Calculated properties

Within rev-vdW-DF2, CH3C(CH3)C(CH3)CH3/Ru(10-15) is found to have a zero-point energy change on adsorption (ΔZPE) of -0.04 eV, a net QTAIM charge on the adsorbate of -0.15 e, an adsorbate-induced work function change, one adsorbate per 1.35 nm² of -0.71 eV and a wavenumber of the stiffest harmonic adsorbate mode of 3022 1/cm.
Within rev-vdW-DF2, CH3NH2 adsorbed on Si-terminated CoSi2(111) is found to have a zero-point energy change on adsorption (ΔZPE) of 0.09 eV, a net QTAIM charge on the adsorbate of 0.01 e, an adsorbate-induced work function change, one adsorbate per 1.12 nm² of -1.13 eV and a wavenumber of the stiffest harmonic adsorbate mode of 3353 1/cm.
Within rev-vdW-DF2, AlHCl2 adsorbed on Al-terminated θ-CuAl2(001) is found to have a zero-point energy change on adsorption (ΔZPE) of 0.03 eV, an adsorbate-induced work function change, one adsorbate per 1.46 nm² of 0.47 eV and a wavenumber of the stiffest harmonic adsorbate mode of 1305 1/cm.
Within rev-vdW-DF2, CH3OH adsorbed on Ni/Si-terminated NiSi(111) is found to have a zero-point energy change on adsorption (ΔZPE) of 0.05 eV, a net QTAIM charge on the adsorbate of -0.08 e, an adsorbate-induced work function change, one adsorbate per 1.16 nm² of -0.84 eV and a wavenumber of the stiffest harmonic adsorbate mode of 3304 1/cm.
Within rev-vdW-DF2, SiO on tetragonal WSi2(112) with Si termination is found to have a zero-point energy change on adsorption (ΔZPE) of 0.04 eV, a net QTAIM charge on the adsorbate of -0.84 e, an adsorbate-induced work function change, one adsorbate per 1.24 nm² of 0.16 eV and a wavenumber of the stiffest harmonic adsorbate mode of 627 1/cm.
CH3CH(CH3)OH adsorbed on Ni(111) was studied in rev-vdW-DF2, where its zero-point energy change on adsorption (ΔZPE) equals 0.02 eV, its net QTAIM charge on the adsorbate equals 0.02 e, its adsorbate-induced work function change, one adsorbate per 0.85 nm² equals -1.07 eV and its wavenumber of the stiffest harmonic adsorbate mode equals 3516 1/cm.
Within rev-vdW-DF2, Al(MeCp)I2 adsorbed on Al/Sc-terminated Al3Sc(111) is found to have a zero-point energy change on adsorption (ΔZPE) of -0.04 eV, a net QTAIM charge on the adsorbate of -1.02 e, an adsorbate-induced work function change, one adsorbate per 1.16 nm² of -0.19 eV and a wavenumber of the stiffest harmonic adsorbate mode of 3128 1/cm.
Mo(CH2CHCHCH2)3/Mo(110) was studied in rev-vdW-DF2 (remark: some starts fell apart, so it may be short-lived), where its zero-point energy change on adsorption (ΔZPE) equals -0.47 eV, its net QTAIM charge on the adsorbate equals -2.80 e, its adsorbate-induced work function change, one adsorbate per 1.75 nm² equals -1.01 eV and its wavenumber of the stiffest harmonic adsorbate mode equals 3039 1/cm.